First-principles data

strained cells' levels (r2SCAN, without spin-orbit coupling) gives ZrOTe (P4/nmm) a deformation potential constant for holes of 5.9 eV. strained cells' levels (r2SCAN, without spin-orbit coupling) predicts that ordered Sn0.875Ge0.125O2 (Immm) has a deformation potential constant for holes of 1.4 eV. strained cells' levels (r2SCAN, without spin-orbit coupling) predicts that chalcopyrite Ga2AsP (I-42d) has a deformation potential constant for holes of 2.0 eV. strained cells' levels (r2SCAN, without spin-orbit coupling) gives Zn2SiS4 (I-42m) a deformation potential constant for holes of 0.6 eV. strained cells' levels (r2SCAN, without spin-orbit coupling) predicts that GaSr2GeP (P2_1/m) has a deformation potential constant for holes of 2.6 eV. strained cells' levels (r2SCAN, without spin-orbit coupling) predicts that InZnAsSe (R3m) has a deformation potential constant for holes of 3.0 eV. strained cells' levels (r2SCAN, without spin-orbit coupling) gives ZnMg2Te3 (Cc) a deformation potential constant for holes of 1.9 eV. strained cells' levels (r2SCAN, without spin-orbit coupling) gives potassium tetrabromoindate (KInBr4) (Pnna) a deformation potential constant for holes of 0.8 eV.